monoclinic Zr$_{2}$TiN$_{2}$ (C2/m)
functional: r2SCAN
K$_{0}$: 203 GPa

Fe2Co (I4/mmm)
functional: r2SCAN
K$_{0}$: 196 GPa